First-principles data

cesium silver iodide Cs₃AgI₄ in I4̄3m, no. 217; an optimally tuned hybrid (PBE-based); optimally tuned αSR 41.9 %; Wannier spread Ω of the orbital used for tuning 7.51 Å²
Br₂Cl₄Cs₂Mn in I4/mmm, no. 139; r2SCAN+U+rVV10; cell volume per atom 30 Å3/atom
MgAsP in Pna21; hybrid DFT (HSE06); theoretical Eg (direct) 2.09 eV
Li6CuFe2O10 in P-1; r2SCAN+U (remark: the magnetic order is undecided); net magnetic moment μ 0.4 Bohr magnetons per atom
Rb3TiCl4F2 in I4/mmm; hybrid DFT (HSE06); theoretical bandgap 3.7 eV
Co₃Fe₃P₂Si in P6̄2m, no. 189; DFT (r2SCAN); volumetric mass density 7.23 g/cm³; energy relative to competing phases 51 meV atom⁻¹; cohesive energy of the solid 4.78 eV per atom; DOS at EF 0.44 per eV per atom
CsPb2InSe6 in P1; HSEsol; theoretical Eg (direct) 1.38 eV; volumetric mass density 5.78 g/cm³
tantalum tungsten cobalt boride Ta₂WCo₂B₄ in C2/m, no. 12; DFT (PBE); formation enthalpy -0.6 eV per atom